Task: estimate the DFT-r2SCAN result for orthorhombic NbSi (Pnma, No. 62).
Answer: CIE L* 76, CIELAB a* (+ red, − green) 4, CIELAB b* (+ yellow, − blue) 6 and C* (CIELAB color) 7

Task: estimate the r2SCAN+rVV10 shifted to the HSE06 gap result for Hg2ReBr8 (C2/m).
Answer: refractive index at 589 nm for light polarized at 16° to a 2.41, 589 nm refractive index along an indicatrix axis inclined at 15° to b 2.46 and refractive index (589 nm, 3° from c) 2.67

Q: What does DFT-r2SCAN give for Hf2BTe (R-3m)?
A: The formation energy is -0.80 eV per atom.

Task: estimate the DFT-r2SCAN result for monoclinic Cs₂Li₂SrF₇ (C2/m, No. 12).
Answer: net spin moment 0.08 μ_B/atom

Task: estimate the DFT-r2SCAN result for AgNO3 (Pbca).
Answer: bandgap pressure coefficient α_P 31.9 meV/GPa, calculated dE_g/d ln V -1.01 eV, calculated slope of the minimum direct gap vs. ln(V/V_0) -1.01 eV and hydrostatic bulk modulus 31.6 GPa
As measured, it has a bulk modulus of 28.8 GPa.

Task: estimate the DFT-HSE06 result for orthorhombic RbCuThS₃ (Cmcm, No. 63).
Answer: calculated E_g (direct) 2.99 eV, bandgap calculated with spin–orbit coupling (SOC) 2.99 eV and calculated spin-orbit-corrected direct band-gap energy 2.99 eV

Q: What does DFT-r2SCAN give for monoclinic BaAl₂GeO₆ (C2/c, No. 15)?
A: The occupation n_4p per Ge atom is 1.0, the barycentre of the filled part of the Ge 4p band referenced to the valence band edge E_v is -3.80 eV, the occupation n_2p per O atom is 5.2 and the barycentre of the filled part of the O 2p band referenced to the valence band edge E_v is -1.91 eV.

Q: What does DFT-r2SCAN give for orthorhombic YMgCrS₄ (Imma, No. 74)?
A: The electron density-of-states effective mass is 1.6 m_0, the effective density of states for electrons at T = 300 K is 4.9e+19 cm⁻³, the ΔE to next CB (same spin) is 0.00 eV, the hole effective mass m_p* is 1.8 m_0, the hole DOS effective mass is 2.9 m_0 and the N_v at 300 K is 1.2e+20 cm⁻³.